## protolytic cleavage of a ligand from NbCl5 by CH3C(O)OH yielding Nb(CH3C(O)O)Cl4 and HCl in the gas phase
PW6B95-D3(BJ)//ωB97X-D3(BJ) results
remark: the same calculation in ωB97M-V missed its lab check on activation energies
activation enthalpy at 298 K (from separated reactants, singlet path): -2.5 kJ/mol

## protolytic elimination of HCl from MoO(OH)2Cl2 + H2O to form MoO(OH)3Cl in the gas phase
r2SCAN-D4//ωB97X-D3(BJ) results
remark: the same calculation in ωB97M-V missed its lab check on activation energies; the saddle lies below the separated products
activation enthalpy at 298 K (from separated reactants, singlet path): -6.5 kJ/mol